Computed values

| formula | symmetry | method | plasma energy ħω_p [eV] | RMS Fermi velocity [×10⁵ m/s] | interconnect figure of merit ρλ [×10⁻¹⁶ Ω m²] | lowest plasma frequency ωp [eV] | highest plasma frequency ωp in any direction [eV] | electrical resistivity times electron mean free path (ρ·λ) for transport along the best axis [×10⁻¹⁶ Ω m²] |
|---|---|---|---|---|---|---|---|---|
| LaAgGa | Imm2 | DFT-r2SCAN | 2.59 | 3.67 | 29.6 | 2.36 | 2.83 | 26.0 |
| Ba₃LaPt₂O₉ | C2/c | DFT-r2SCAN | 0.54 | 0.72 | 137 | 0.40 | 0.68 | 93.8 |